Computed values

HSE06 gives an orthorhombic Cu₂ZnO₃(100) slab in Pmmn (7.8 Å film) (remark: doubtful: it includes the strain energy of another functional's geometry) a surface energy of 0.6 J m-2.

M06-SX gives tetragonal EuHCl (europium hydride chloride) in P4/nmm a calculated width of the largest electronic gap close to E_F of 2.365 eV, a calculated energy gap between occupied and unoccupied states of 2.365 eV and a largest local spin magnetic moment μ_spin of 6.792 μ_B.

rev-vdW-DF2 predicts that rhombohedral AsP₃ in R3m has a unit-cell edge length a of 3.465 Å, a unit cell dimension c of 22.88 Å, a theoretical density of 3.514 g cm⁻³, a mean nearest-neighbour distance of 2.350 Å and an average distance between As and its 3 nearest neighbours of 2.387 Å.

r²SCAN predicts that the (11-20) surface of TiTa2WN4 in P3m1 (4.3 Å film) has a surface energy of 3.2 J m-2.

r²SCAN gives a tetragonal SrMgHfPt₂(100) slab in I4̄m2 (4.3 Å film) a surface energy of 1.2 J m-2.

optB88-vdW predicts that the (10-11) surface of BaCa2P2 in P-3m1 (7.2 Å film) has an IP of 3.5 eV.

PET-OMAD-S (machine-learned potential) gives the (110) surface of TaNb3Ru4 in P4/mmm (10.7 Å film) a surface energy of 2.3 J m-2.

SCAN+rVV10 predicts that S substituting for As in chalcopyrite CdSnAs2 in I-42d (1 in 20) has a calculated energy gap between occupied and unoccupied states of 0.000 eV.

PBEsol+SOC gives a tetragonal U₂Co₂Sn(100) slab in P4/mbm (10.8 Å film) a surface energy of 1.9 J m-2.

PBEsol predicts that monoclinic HfTaCrN₃ in C2/m has a ν_H of 0.286, a v_L (polycrystal) of 6.201 km s⁻¹, a polycrystalline transverse sound velocity of 3.393 km s⁻¹ and a Debye temperature (elastic) of 518.8 K.

MACE-MPA-0 (machine-learned potential) gives the neutral Hg vacancy (site 2 of 2) in monoclinic Cd₄Hg₂Se₃Te₃ in Pm (24-atom cell, from the pure elements) an E_f of 0.9 eV.

HSE12s predicts that BaTiAs2O8 in P-3 has a median optical excitation energy of 10.72 eV.

SevenNet-0 (machine-learned potential) gives a neutral Si-on-Cu antisite (6-fold site) in CaCu6Si2 in P4/mmm (36-atom cell, from the pure elements) an E_f of 0.0 eV.

LDA gives monoclinic Pb₆SeS₂Br₆ in C2/m an electron effective mass m* of 0.27 m_e.

HSE06 predicts that tetragonal Mn₂Au₃Al in P4mm has an electronic density of states near the Fermi level (within about 0.4 eV) of 0.220 states/eV per atom, a spin polarisation near the Fermi level of 5.93 % and a largest local spin magnetic moment μ_spin of 4.449 μ_B.

r2SCAN+D4 predicts that a rhombohedral RbK₄CuSb₂(112̄0) slab in R3̄m (11.8 Å film) has a surface energy of 0.4 J m-2.

r²SCAN predicts that rhombohedral Rb₄SeTe in R3̄m has a bulk modulus K of 14 GPa.

AM05 gives the (11-20) surface of Hg3ZnSe2Te2 in R3m (6.6 Å film) a calculated band gap E_g of 1.2 eV.

r²SCAN gives monoclinic Pt₂Ag in P2₁/m a V/N of 16 Å³/atom.

vdW-DF2 gives tetragonal Mg₂NbIn in P4/mmm an electronic density of states near the Fermi level (within about 0.4 eV) of 0.440 states/eV per atom.

r2SCAN+rVV10 predicts that a Ge-for-Bi substitution in beta-KP₂BiSe₆ (1 in 4) has a total spin moment per cell of 1 μ_B and a largest local spin magnetic moment μ_spin of 0.181 μ_B.

HSE06 predicts that a (010) slab of Cs₂Se (dicesium selenide) (about 10 Å thick) has an IP of 3.1 eV.

r²SCAN predicts that a neutral Y antisite on the Mn site in orthorhombic YMnSi in Pnma (24-atom cell) has an electronic density of states near the Fermi level (within about 0.4 eV) of 0.607 states/eV per atom, a spin polarisation near the Fermi level of -5.24 %, a total spin moment per cell of 5.325 μ_B and a largest local spin magnetic moment μ_spin of 3.828 μ_B.

HSE06 predicts that the neutral Cd vacancy in orthorhombic K₂CdSn in Cmcm (32-atom cell) has a calculated energy gap between occupied and unoccupied states of 0.096 eV.

r²SCAN gives ScMn2Ga4 in I4/mmm an electronic density of states near the Fermi level (within about 0.2 eV) of 0.557 states/eV per atom, a spin polarisation near the Fermi level of -16.45 % and a largest local spin magnetic moment μ_spin of 3.323 μ_B.

MACE-MPA-0 (machine-learned potential) predicts that a neutral La-on-Rh antisite in LaRh2Zn3 in P6/mmm (36-atom cell, from the pure elements) has an E_f of 1.4 eV.

r²SCAN gives a Se-for-O substitution in rhombohedral HfZr₃O in R3̄m (1 in 7) (remark: doubtful) a ΔE_sub of 4.5 eV.

r²SCAN predicts that the neutral Cl vacancy in rhombohedral Ag₂PbMnCl₆ in R3̄ (30-atom cell) has a total spin moment per cell of 14 μ_B and a largest local spin magnetic moment μ_spin of 4.573 μ_B.

r2SCAN+rVV10 predicts that a free-standing 2D crystal of rhombohedral SrGe₂P₂ in R3̄m (1 layer) has a ΔE_f of -0.4 eV/atom.

HISS predicts that a rhombohedral B₄P₂AsSb(112̄0) slab in R3m (8.4 Å film) has a calculated lowest direct band-gap energy E_dir of 1.580 eV.

r²SCAN gives the neutral Al vacancy in monoclinic Nb₂Mo₄IrAl in Pm (32-atom cell) an average outward movement of the atoms coordinating the defect site of -0.018 Å and a maximum host-atom displacement of 0.145 Å.

optB88-vdW predicts that anti-NiAs-type niobium(III) nitride has an electronic density of states near the Fermi level (within about 0.4 eV) of 0.220 states/eV per atom.